DFT results

| formula | symmetry | case | theory | remark | result | lab value |
|---|---|---|---|---|---|---|
| ErLi2Au3 | P4/mmm, No. 123 | - | HSE06 | not the ground state; doubtful | electronic density of states near the Fermi level (within about 0.2 eV) 0.319 states/eV per atom | - |
| GaB3N4 | Imm2, No. 44 | - | HSE06@PBE | - | computed E_gap 3.0 eV | - |
| AuIn2 | Fm-3m | +1.8% shear strain between [001] and [110] | OFR2 | doubtful: the k-mesh, or the interpolation on it, may be too coarse | electronic density of states near the Fermi level (within about 0.2 eV) 0.344 states/eV per atom; average electron speed at the Fermi level 11.46 10⁵ m/s | - |
| MgSc2HfN4 | P2/m, No. 10 | - | PET-MAD-S 1.6 (machine-learned potential) | - | ΔHf -2.0 eV/atom | - |
| Mn2Co3GaS8 | R-3m | - | HSE06 | not the ground state | magnetic moment per atom 0.7 μB per atom | - |
| NbWSe5 | P21/m, No. 11 | +1.6% (100) biaxial strain | r²SCAN+rVV10 | - | computed E_gap 0.0 eV | - |
| MgRuIn | Amm2, No. 38 | - | vdW-DF3-opt1 | - | computed E_gap 0.0 eV | - |
| B1 aluminum nitride | - | - | LDA | - | computed E_gap 4.8 eV | AlN (phase not stated): band gap 6.2 eV (298 K, second group's measurement, ±0.1 eV, optical absorption) |
| In7N3Sb2As2 | P1, No. 1 | pressure: 1.5 GPa | r2SCAN | - | lattice constant a 6.931 Å; b-axis lattice constant 6.943 Å; unit-cell edge length c 6.969 Å; density ρ 6.425 g/cm^3; average nearest-neighbor distance 2.359 Å; min. In–1NN distance 2.193 Å | - |
| C40 VSi2 | P6222 | +2% uniaxial strain along [0001] | r2SCAN | - | computed E_gap 0.0 eV | unstrained VSi2 (P6222): band gap 0 eV (a metal, no gap) |
| Sr2CuPd3P4 | P-4m2, No. 115 | -3% (001) biaxial strain | r2SCAN | doubtful | electronic density of states near the Fermi level (within about 0.2 eV) 0.304 states/eV per atom; strain energy per atom 15.30 meV atom⁻¹ | - |
| ZrW2NbC4 | C2/m, No. 12 | - | PBEsol | doubtful: the cells may differ in a second way, such as a distortion that only some of them made, so their differences needn't come from the stated change | ΔHf -0.4 eV/atom | - |
| ZrHf2GeO8 | Cm, No. 8 | - | rSCAN | - | computed E_gap 4.2 eV | - |
| C12H16Cl2AuN4O2 | P-1 | -1.6% biaxial strain in the (001) plane | optB88-vdW | doubtful: the average over energy may be far from the value at the Fermi level itself, and can even change the other way | electronic density of states near the Fermi level (within about 0.4 eV) 0.074 states/eV per atom | - |
| ScAl3N4 | Amm2, No. 38 | ordered, space group C2 | r2SCAN | - | density ρ 3.306 g/cm^3; average nearest-neighbor distance 1.915 Å; lattice constant a 3.174 Å; b-axis lattice constant 6.389 Å; unit-cell edge length c 9.013 Å | - |
| VSb3N5 | Cm, No. 8 | - | MACE-MPA-0 (machine-learned potential) | - | average volume per atom 16 Å3/atom | - |
| Hf2CrNi | P4/mmm, No. 123 | at the lattice parameters of Hf2CrPt | PBEsol | doubtful | magnetic moment per atom 0.2 μB per atom | - |
| nickel trialuminide (NiAl3) | Pmmm, No. 47 | +0.8% (001) biaxial strain | PBEsol | - | average volume per atom 14 Å3/atom | - |
| GeSi13 | Cm | - | PET-OMAD-S (machine-learned potential) | - | average volume per atom 20 Å3/atom | - |
| SrPdSe | I41md, No. 109 | - | MS2 | doubtful: the gap is so narrow that the bands may be crossed or inverted | computed direct band gap 0.302 eV | - |
| Ga6AlN3As4 | R3m, No. 160 | - | PBEsol | - | electronic density of states near the Fermi level (within about 0.4 eV) 0.100 states/eV per atom | - |
| Sr2P2O5 | Immm | - | LDA | doubtful: the gap is so narrow that the bands may be inverted | harmonic average of the effective mass of holes over crystal directions 0.559 m₀ | - |
| tetragonal calcium titanium oxide perovskite | - | - | AM05 | doubtful | harmonic average of the effective mass of holes over crystal directions 1.865 m₀ | - |
| NiCo6Ag | P4/mmm, No. 123 | pressure: 3 GPa | MACE-MPA-0 (machine-learned potential) | - | average volume per atom 12 Å3/atom | - |